Computed values

Ta2Pd (#129); r²SCAN; lowest q = 0 optical phonon frequency ν_opt (minus sign if imaginary): 80.21 cm-1
indium orthoniobate (#65); PBEsol; lowest q = 0 optical phonon frequency ν_opt (minus sign if imaginary): -88.85 cm-1
Cd3Zn2Se4Te (#8), external pressure of 4 GPa; Stillinger-Weber (force field); lowest q = 0 optical phonon frequency ν_opt (minus sign if imaginary): 58.79 cm-1
Ni2AgCuIn2 (P3m1); HSE06; lowest q = 0 optical phonon frequency ν_opt (minus sign if imaginary): 79.42 cm-1